Computed values

alpha-Al2O3 (R-3c), interstitial C, net spin 0 μB at charge 0 and 1 μB at charge -1 | HISS (remark: this method missed its lab check) | transition level ε(0/−) measured from the VBM 5.54 eV | transition level ε(0/−) measured down from the CBM 3.90 eV
YIrSn (Pnma), r2SCAN-relaxed structure, b < a < c | DFT (r2SCAN) | ρ₀λ product along a (constant mean free path approximation) 13.0 ×10⁻¹⁶ Ω m² | ρ₀λ product along b (constant mean free path approximation) 16.0 ×10⁻¹⁶ Ω m² | c-axis ρ₀λ figure of merit in the constant-mean-free-path approximation 30.5 ×10⁻¹⁶ Ω m² | constant-mean-free-path ρλ (harmonic mean over the three principal axes) 17.4 ×10⁻¹⁶ Ω m²